Calculated properties

crystal & symmetry & case & method & remark & result \\
\hline
reaction CO* → C* + O* on Ni/Si-terminated NiSi(111) precovered with 13.0 Si per nm² & - & slab area 1.16 × 10⁻¹⁴ cm² per cell & RPBE//rev-vdW-DF2 & not checked against measurements; the surface itself rearranges & reaction energy (each species adsorbed separately) -1.01 eV \\
gas-phase reaction PMe2(SiMe3) → PMe2 + SiMe3 & - & - & a collision-limit estimate on CCSD(T)//PBE0-D3(BJ) & not checked against measurements & log10 of an upper bound on the high-pressure rate constant in s⁻¹ (200 °C) -13.8; log10 of an upper bound on the high-pressure rate constant in s⁻¹ (300 °C) -8.1; log10 of an upper bound on the high-pressure rate constant in s⁻¹ (400 °C) -4.1 \\
reaction GeH$_2$(PH$_3$)(g) + e⁻ → GeH$_2$⁻(g) + PH$_3$(g) & - & - & B2GP-PLYP-D3(BJ)//ωB97X-D3(BJ) & not checked against measurements & thermochemical threshold energy at 0 K -0.14 eV \\
chlorine-terminated m-HfO$_2$($\bar{1}$11) with a Cl surface density of 9.2 nm⁻² & - & ligand transfer Cl* + HCOOH → HCOO* + HCl, which hands HCOO to a top Hf atom (originally bonded to 4 O and 3 Cl), periodic surface cell, 1.31 nm² in area & transition-state theory on rev-vdW-DF2//r²SCAN+rVV10 & r2SCAN+rVV10 missed its lab check on barriers; a lower path may exist; includes the strain of a crowded layer & log10 of the rate of crossing the barrier in s⁻¹ (from the gas at 1 Torr, per free site, 150 °C) -7.2; log10 of the rate of crossing the barrier in s⁻¹ (from the gas at 1 Torr, per free site, 250 °C) -5.7; log10 of the rate of crossing the barrier in s⁻¹ (from the gas at 1 Torr, per free site, 350 °C) -4.6; log10 of the rate constant of crossing the barrier in s⁻¹ (from the adsorbed state, 150 °C) 1.0; log10 of the rate constant of crossing the barrier in s⁻¹ (from the adsorbed state, 250 °C) 3.3; log10 of the rate constant of crossing the barrier in s⁻¹ (from the adsorbed state, 350 °C) 4.8 \\
gaseous Zr(OH)⁺ & - & triplet, cation of: hydroxozirconium & B2GP-PLYP-D3(BJ)//ωB97X-D3(BJ) & the singlet is spin-contaminated, so the true gap is probably about twice this & electronic energy of the singlet relative to the triplet 0.23 eV \\
As-terminated GaAs(001)/Al$_2$O$_3$ heterostructure & - & model's 40 As atoms bonded to four Ga in the GaAs in a stack & PBEsol on HSE06 geometries & atoms' shifts narrowly missed their lab check; one small model of the interface & mean initial-state As 3d binding-energy shift (relative to the mean line inside the GaAs) 0.00 eV; lowest initial-state As 3d binding-energy shift (relative to the mean line inside the GaAs) -0.15 eV; highest initial-state As 3d binding-energy shift (relative to the mean line inside the GaAs) 0.10 eV \\
hydroxylated monoclinic ZrO$_2$($\bar{1}$11) surface (4.5 bridging OH/nm²) & - & surface Zr atom (bonded to 6 O, and to Cl of the adsorbate; 1.5 Å below the adsorbate-free surface's top heavy atom; one of 2 alike) beside the adsorbed product of the step O-H* + HfCl4 → O-HfCl3* + HCl, surface concentration Γ = 0.75 nm⁻² & HSE06 ΔSCF on r²SCAN+rVV10 geometries & its lab check passed, but had no case like this; the product may have lower forms; less sure for a transition metal in a compound & core-level Zr 3d5/2 binding-energy shift (relative to the substrate's own line) -0.14 eV \\
reaction of aqueous Sb(OH)$_3$ with NH$_3$ to form Sb(NH$_3$)(OH)$_3$ & - & - & LC-ωPBE-D3(BJ)/SMD//B3LYP-D4 with no outer waters & not checked against measurements, and ωB97M-V/SMD's mean absolute error on binding constants is 8.1 log units & log10 of the equilibrium constant at 25 °C -2.1 \\
interstitial O at the asymmetric 77° grain boundary (9 -5 -4 -3)/(-3 8 -5 -7) in hcp Ru & - & site ranked 1 of 116 from the most stable by a learned potential, 1.09 solute atoms per nm² & PBEsol + Landauer transport & the same calculation in r2SCAN missed its lab check on pure metals' clean boundaries & specific resistance added to the clean boundary's 0.036 fΩ m²; specific resistance 0.742 fΩ m²; mean electron reflection probability (incident from the (9 -5 -4 -3) grain) 52.3 %; mean electron reflection probability (incident from the (-3 8 -5 -7) grain) 55.8 %; Landauer conductance per area 0.7280 ×10¹⁵ S/m² \\
H$_2$ on Si/Ti-terminated Ti$_5$Si$_3$(0001) & - & - & optB88-vdW//rev-vdW-DF2 & the same calculation in rev-vdW-DF2 missed its lab check on binding energies; the program warned about an electronic state & harmonic free energy of adsorption at 10 Pa (200 °C) 0.60 eV; harmonic free energy of adsorption at 10 Pa (300 °C) 0.79 eV; harmonic free energy of adsorption at 10 Pa (400 °C) 0.98 eV \\
polar o-HfO$_2$ with 6.25% of the cations replaced by Ti & - & ε$_{xx}$ = ε$_{yy}$ = -1% referred to the polar phase's (111) plane, this phase's own lowest-energy orientation, one SQS realization, Hf$_{30}$Ti$_2$O$_{64}$ & DFT (r2SCAN) & not checked against measurements & energy relative to the polar Pca21 film 0.0 meV per formula unit \\
Sr2Cu2O5 & Pbam & r2SCAN structure, axes c < a < b & DFT (PBEsol) & it has a gap, or nearly one, in some functional, so may be no metal & product ρλ of resistivity and mean free path (constant mean free path, along a) 58.8 ×10⁻¹⁶ Ω m²; product ρλ of resistivity and mean free path (constant mean free path, along b) 106 ×10⁻¹⁶ Ω m²; product ρλ of resistivity and mean free path (constant mean free path, along c) 16.6 ×10⁻¹⁶ Ω m²; product ρλ of resistivity and mean free path (constant mean free path, from the conductivity's mean over directions) 34.6 ×10⁻¹⁶ Ω m² \\